At the DFT (PBE) level, MgPb4Se3Te2 (Cm, No. 8) shows a formation energy from the elements of -0.58 eV per atom.

According to LAK, Ta3Zr3Sn2 (Pmm2) (remark: doubtful: it includes the strain energy of another functional's geometry) has a formation energy from the elements of -0.04 eV per atom.